Calculated properties

According to r²SCAN + SOC, Cs2HgO2 [I4/mmm] has a hole-band spin splitting of 0.00 meV, a valence-band spin-splitting coefficient α of 0.00 eV Å, a spin splitting of the conduction band of 0.00 meV and a k-linear conduction-band spin-splitting coefficient of 0.00 eV Å.

At the r2SCAN meta-GGA level, Sr2Ni4InGe3 [P-4m2] shows an In quadrupolar coupling constant C_Q (absolute value) of 132 MHz and a highest In NQR frequency of 22.0 MHz.

At the r2SCAN meta-GGA level, Y2CoSn3 [Cm] shows a ρλ along the worst axis of 45.4 ×10⁻¹⁶ Ω m².

According to r2SCAN meta-GGA, Cu5AuZn7 [Imm2] has a partial DOS of Cu 3d states at E_F per eV and Cu atom of 0.070, a partial DOS of Au 5d states at E_F per eV and Au atom of 0.054 and a partial DOS of Zn 3d states at E_F per eV and Zn atom of 0.005.

At the r2SCAN meta-GGA level, CaPdSi [Pnma] shows an interband imaginary permittivity ε″ at 3 eV of 10 and an interband imaginary permittivity ε″ at 5 eV of 6.2.

According to r²SCAN+U, NaNpSnBr6 [P-31c] has a minimum neptunium–bromine bond distance d_min of 2.91 Å, a minimum sodium–bromine bond distance d_min of 2.96 Å and a minimum tin–bromine bond distance d_min of 3.00 Å.

According to r2SCAN meta-GGA, Zr10CoBi6 [P-31m] has an abs(m_spin) on Co (SOC) of 0.50 μB.

According to r2SCAN meta-GGA, ScMo5 [C2/m] has a partial DOS of Sc 3d states at E_F per eV and Sc atom of 0.57 and a partial DOS of Mo 4d states at E_F per eV and Mo atom of 0.51.

At the r2SCAN meta-GGA level, LaScAu4Al2 [R-3m] shows a real part of the dielectric constant at a wavelength of 633 nm of -10 and an imaginary part of the dielectric constant at a wavelength of 633 nm of 14.

According to r2SCAN meta-GGA, LaTiTeO6 [P312] has a mean atoms-in-molecules (AIM) basin volume for La of 19.5 Å^3, a mean atoms-in-molecules (AIM) basin volume for Ti of 7.1 Å^3, a mean atoms-in-molecules (AIM) basin volume for Te of 10.4 Å^3 and a mean atoms-in-molecules (AIM) basin volume for O of 14.7 Å^3.

According to r2SCAN meta-GGA, PdAu2Zn4 [Cmmm] has an elastic constant C44 of 22.8 GPa, an elastic constant C55 of 44.6 GPa and an elastic constant C66 of 55.5 GPa.

At the r2SCAN meta-GGA level, Y2ZnGa9 [P4/mmm] shows a width of the hyperbolic region of 0.00 eV and a ⟨ε_2^inter⟩ (800–2500 nm) of 86.

At the r²SCAN+rVV10 level, BaGeSb [P-6m2] shows a rigidity modulus of 10.6 GPa, an elastic modulus (E) of 29.1 GPa, a Poisson's ratio σ of 0.38, a ρ of 5.63 g/cm3, a K of 38.4 GPa and a universal anisotropy index A^U of 5.8.

According to r2SCAN meta-GGA, Sr3MgGe2 [Ibam] has an E_g (r2SCAN, no SOC) of 0.71 eV.

At the r2SCAN meta-GGA level, Mg3Ga4Al7 [C2/m] shows an electron occupation of the 4s subshell per gallium atom of 1.2, a centroid of the occupied Ga 4s PDOS (E_F = 0) of -6.76 eV, an electron occupation of the 4p subshell per gallium atom of 2.7, a centroid of the occupied Ga 4p PDOS (E_F = 0) of -3.54 eV, an electron occupation of the 3p subshell per aluminum atom of 2.2 and a centroid of the occupied Al 3p PDOS (E_F = 0) of -4.29 eV.

At the r²SCAN+rVV10 level, KTlCu2Cl4 [I222] shows an energy above the convex hull of 37 meV/atom, an atomization energy per atom of 3.27 eV per atom, a ρ of 4.19 g/cm3 and an energy of formation including the spin-orbit interaction of -1.144 eV per atom.

According to r2SCAN meta-GGA, SrPdP2O7 [Imma] has a bandgap pressure coefficient α_P of -36.0 meV/GPa, a calculated V(dE_g/dV) of 2.36 eV, a calculated volume deformation potential of the minimum direct band gap of 2.32 eV and a K of 65.6 GPa.

At the r2SCAN meta-GGA level, Ca4Au3Ge [Pmm2] shows a principal component of the electric field gradient at the germanium site of 5.95 ×10²¹ V/m², a quadrupole asymmetry parameter for germanium of 0.16, a Ge quadrupolar coupling constant C_Q (absolute value) of 28.2 MHz and a highest Ge NQR frequency of 4.69 MHz.

According to r2SCAN meta-GGA, K3PaNb2O9 [P-3m1] has an electron occupation of the 4d subshell per niobium atom of 2.5, a centroid of the occupied Nb 4d PDOS (E_VBM = 0) of -3.43 eV, an electron occupation of the 2p subshell per oxygen atom of 4.8 and a centroid of the occupied O 2p PDOS (E_VBM = 0) of -1.96 eV.

At the r2SCAN meta-GGA level, Cu3Ni3S8 [R-3m] shows a μ_0M of 0.083 T and a DOS spin polarization at E_F of 46 %.

At the r2SCAN meta-GGA level, TlCuAlF6 [C2] shows an energy above the convex hull of 43 meV/atom, an atomization energy per atom of 4.39 eV per atom, a ρ of 4.88 g/cm3 and an energy of formation including the spin-orbit interaction of -2.720 eV per atom.

At the r2SCAN meta-GGA level, K2Ca(CO3)2 [R-3m] shows an electron occupation of the 3p subshell per potassium atom of 6.0, a centroid of the occupied K 3p PDOS (E_VBM = 0) of -12.08 eV, an electron occupation of the 2p subshell per carbon atom of 1.4, a centroid of the occupied C 2p PDOS (E_VBM = 0) of -6.02 eV, an electron occupation of the 2p subshell per oxygen atom of 4.9 and a centroid of the occupied O 2p PDOS (E_VBM = 0) of -3.13 eV.

According to r²SCAN+U+rVV10 shifted to the HSE06 gap, AuTiF6 [C2/m] has a n_∞ of 1.75, an optical permittivity ε_opt of 3.07, an index of refraction at 589 nm of 1.81, a birefringence Δn at long wavelengths of 0.122, an optical birefringence at 589 nm of 0.174 and a constringence of 11.

According to r2SCAN meta-GGA, Ti2TaZn [P4/mmm] has an average Bader charge of Ti of 0.90 e, an average Bader charge of Ta of -0.61 e and an average Bader charge of Zn of -1.18 e.